DFT results

We ran DFT-PBEsol on the band of the Si-F stretch of F bonded to Si (the lower in wavenumber of 2 such; one mode per cell) on α-quartz SiO2(0001) with 9.7 F per nm² (1.4 nm² cell) (remark: such values missed their lab check in r2SCAN+rVV10) and found that its vibrational frequency in the harmonic approximation is 919 cm⁻¹.

We ran r2SCAN+rVV10 on the band of the umbrella of GeH3 bonded to Ge (one mode per cell) at the reacting site after the step GeH4(g) + Cl* → GeH3* + HCl(g) (at a surface Ge atom next to Si) on (2×1) phase of Cl-covered Si(001) (lateral cell size 2.4 nm²) (remark: the product may have lower forms) and found that its vibrational frequency in the harmonic approximation is 749 cm⁻¹ and its harmonic wavenumber ν̃ of the deuterated analogue (D instead of H) is 537 cm⁻¹.

When the band of the umbrella of CH3 bonded to C (one mode per cell) at the reacting site after the step OH* + EtSH → SEt* + H2O on hydroxylated ($\bar{1}$11) face of monoclinic-phase HfO$_{2}$ with singly coordinated OH at 2.3 nm⁻² and bridging OH at 2.3 nm⁻² (lateral cell size 1.3 nm²) is calculated with rev-vdW-DF2 (remark: such values missed their lab check in r2SCAN+rVV10; the product may have lower forms), the vibrational frequency in the harmonic approximation is 1338 cm⁻¹.